Simulation summary

[WC] rhombohedral SnInCu [R3̄m] (remark: doubtful: it includes the strain energy of another functional's geometry): structural energy difference relative to the F4̄3m form = 0.23 meV/atom